Computed values

compound  space group  method  result
Ni4CuAl5  P4/mmm, No. 123  DFT-r2SCAN  imaginary part of the dielectric constant due to interband transitions at 3 eV 9.5; imaginary part of the dielectric constant due to interband transitions at 5 eV 9.1
TiNiBi  Pmma, No. 51  r²SCAN+rVV10  imaginary part of the dielectric constant due to interband transitions at 0.5 eV 62; imaginary part of the dielectric constant due to interband transitions at 0.75 eV 33; imaginary part of the dielectric constant due to interband transitions at 1 eV 22; imaginary part of the dielectric constant due to interband transitions at 1.25 eV 19; imaginary part of the dielectric constant due to interband transitions at 1.5 eV 20; imaginary part of the dielectric constant due to interband transitions at 2 eV 19
ZrPd5Pt6  Immm, No. 71  DFT-r2SCAN  imaginary part of the dielectric constant due to interband transitions at 3 eV 14; imaginary part of the dielectric constant due to interband transitions at 5 eV 6.5
CeRhGe  Pnma, No. 62  DFT-r2SCAN  imaginary part of the dielectric constant due to interband transitions at 3 eV 16; imaginary part of the dielectric constant due to interband transitions at 5 eV 9.1